We ran r²SCAN on Ca5MnP4 (space group Cm) (remark: not the ground state) and found that its cell volume per atom is 24.3 A^3/atom.

Experiment gives undoped SnS2 (berndtite, P-3m1) a band gap of 2.1 eV. When a neutral S-on-Sn antisite in 2H-SnS2 (space group P-3m1) (27-atom cell) is calculated with rev-vdW-DF2, the computed largest eigenvalue gap in the neighborhood of the Fermi level is 1.295 eV and the computed gap between the highest occupied and lowest unoccupied levels is 1.295 eV.

We ran PBEsol on NdB<sub>3</sub>O<sub>6</sub> (space group C2/c) and found that its formation energy from the elements is -2.78 eV/atom.

We ran PBEsol on a (010) film of ScHf5C6 (about 10 Å thick ({110} on the underlying cubic axes), with Ta for the outermost Hf) and found that its density of electronic states g(E) within roughly 0.2 eV on either side of the Fermi level is 0.528 states/eV per atom.

We ran r²SCAN on the (11-20) surface of Ga<sub>2</sub>Pt<sub>2</sub>ScCa (space group P-3m1) (4.4 Å film) and found that its E<sub>surf</sub> is 1.35 J/m².

When undoped HfO2 (amorphous) is measured, the band gap is 5.7 eV (electron energy loss spectroscopy). We ran HSE06 on a hydrogen atom occupying an oxygen lattice site (4-fold site) in ferroelectric orthorhombic HfO<sub>2</sub> (6.25% H) and found that its computed largest eigenvalue gap in the neighborhood of the Fermi level is 3.984 eV, its computed gap between the highest occupied and lowest unoccupied levels is 1.047 eV, its total spin magnetic moment of the cell is 1 μB and its highest spin moment of any atom is 0.087 μB.

When Cr substituting for Ge in ilmenite-type ZnGeO3 (space group R-3) (1 in 8) is calculated with DD-r2SCANH (remark: doubtful: the run may have ended in a false, metastable or unconverged electronic or spin state), the computed largest eigenvalue gap in the neighborhood of the Fermi level is 3.831 eV and the computed gap between the highest occupied and lowest unoccupied levels is 0.000 eV.

We ran HSEsol on a silicon atom occupying an antimony lattice site in Mo<sub>5</sub>Sb<sub>4</sub> (space group I4/m) (1 in 12) and found that its density of electronic states g(E) within roughly 0.4 eV on either side of the Fermi level is 0.410 states/eV per atom.

When Sc5Co4Ga (space group P4/mmm) is calculated with PET-OMat-S (machine-learned potential), the incompressibility is 104 GPa.

We ran HISS on the (100) surface of GaAg<sub>2</sub>BS<sub>4</sub> (space group I-4) (13.7 Å film) (remark: doubtful: it includes the strain energy of another functional's geometry) and found that its E<sub>surf</sub> is 0.75 J/m².

When GaIrFeHf (space group F-43m) is calculated with r²SCAN (remark: doubtful), the formation energy from the elements is -0.53 eV/atom.

When a neutral carbon vacancy in Si<sub>4</sub>CGe<sub>3</sub> (space group P-4m2) (64-atom cell) is calculated with PBEsol, the density of electronic states g(E) within roughly 0.4 eV on either side of the Fermi level is 0.166 states/eV per atom.